Task: estimate the HISS result for a near-interfacial V_Si center in a Si2N2O-on-Si(001) stack (2.1 Å into the Si from interface 2, at a site bonded to 4 Si) (remark: one site in one model; one charge is only metastable; the same calculation in HSE06 missed its lab check).
Answer: thermodynamic charge-state transition energy (+2/+1) from the top of the silicon valence band -0.11 eV

Task: estimate the HSE06 result for nitrogen vacancy near the Si4O5N2/Si(001) interface (1.7 Å into the amorphous Si4O5N2 from interface 1, at a site bonded to 3 Si) (remark: one site in one model; the carrier is trapped on other atoms nearby; its rebonding leaves an atom further out short of a bond; this method missed its lab check).
Answer: thermodynamic charge-state transition energy (+1/0) from the top of the silicon valence band 0.69 eV, (+1/0) charge transition level below the CBM of Si 0.43 eV, E(+1/0) − EV, with EV of amorphous Si4O5N2 3.14 eV and (+1/0) charge transition level below the CBM of amorphous Si4O5N2 2.87 eV

Q: What does TASK give for an O vacancy near the interface of HfO2/SiO2 on Si(001) (2.3 Å into the amorphous SiO2 from interface 3, the second interface of SiO2 with HfO2, at a site bonded to 2 Si) (remark: one site in one model; a metastable level in HSE06; includes a wider rearrangement of the stack; not converged with the cell's size; the same calculation in HSE06 missed its lab check)?
A: The thermodynamic charge-state transition energy (+2/+1) from the top of the silicon valence band is 0.22 eV.

Q: What does r2SCAN give for oxygen vacancy near the SiO2/Si(110) interface (2.6 Å into the amorphous SiO2 from interface 2, at a site bonded to 2 Si) (remark: one site in one model; one charge is only metastable; its rebonding leaves an atom further out short of a bond; the same calculation in HSE06 missed its lab check)?
A: The thermodynamic charge-state transition energy (+2/0) from the top of the silicon valence band is -0.58 eV.

Q: What does HISS give for a near-interfacial V_Si center in a HfO2-on-Si(001) stack (8.5 Å into the Si from interface 2, the lower (001) face of Si against HfO2, at a site bonded to 4 Si) (remark: one site in one model; the same calculation in HSE06 missed its lab check)?
A: The thermodynamic charge-state transition energy (0/-1) from the top of the silicon valence band is 0.95 eV.

Task: estimate the HISS result for interstitial H near the interface of Hf0.5Zr0.5O2/SiO2 on Si(001) (0.7 Å into the amorphous SiO2 from interface 2, the first interface of SiO2 with Hf0.5Zr0.5O2, bonded to 1 O at charge +1, bonded to 1 Hf at charge -1) (remark: one site in one model; one charge is only metastable; the H stays a proton, with its electrons on the stack's own atoms; its depth differs with its charge; the same calculation in HSE06 missed its lab check).
Answer: thermodynamic charge-state transition energy (0/-1) from the top of the silicon valence band -1.37 eV

Task: estimate the HISS result for a near-interfacial V_Si center in an Al2O3-on-Si(001) stack (8.6 Å into the Si from interface 2, the lower (001) face of Si against Al2O3, at a site bonded to 4 Si) (remark: one site in one model; one charge is only metastable; a nearby site is lower; a lower state of another sort isn't counted; not converged with the cell's size; the same calculation in HSE06 missed its lab check).
Answer: thermodynamic charge-state transition energy (-2/-3) from the top of the silicon valence band 1.77 eV

Task: estimate the HISS result for an O vacancy near the interface of ZrO2/SiO2 on Si(001) (0.1 Å into the amorphous ZrO2 from interface 3, the second interface of SiO2 with ZrO2, at a site bonded to 1 Si + 2 Zr) (remark: one site in one model; a lower structure may be missing; the same calculation in HSE06 missed its lab check).
Answer: thermodynamic charge-state transition energy (+2/0) from the top of the silicon valence band 0.35 eV